Calculated properties

tetragonal NaGaSi2O6 (I4_1/a), interstitial Na
functional: r2SCAN
binding energy (BE) of one additional Na atom: -0.64 eV
lattice volume expansion due to a single sodium interstitial: 11.8 Å³
single-Na insertion potential: -0.64 V
change in total magnetization of the cell upon insertion of one Na atom: 0.00 μB
potential at which sodium uptake begins: -0.64 V

cubic Na3Al2(PO4)3 (Ia-3d), interstitial Na
functional: r2SCAN
binding energy (BE) of one additional Na atom: -4.50 eV
single-Na insertion potential: -4.50 V
lattice volume expansion due to a single sodium interstitial: 17.7 Å³
change in total magnetization of the cell upon insertion of one Na atom: 0.00 μB
potential at which sodium uptake begins: -4.50 V

monoclinic Na2SiO3 (Cc), interstitial Na
functional: r2SCAN
binding energy (BE) of one additional Na atom: -1.08 eV
lattice volume expansion due to a single sodium interstitial: 82.0 Å³
single-Na insertion potential: -1.08 V
change in total magnetization of the cell upon insertion of one Na atom: 0.99 μB